Compound; Space group; Functional; Computed smallest valence-to-conduction band separation at the same k-point [eV]
Cs3Sn3Bi; P6_3; HSE; 1.49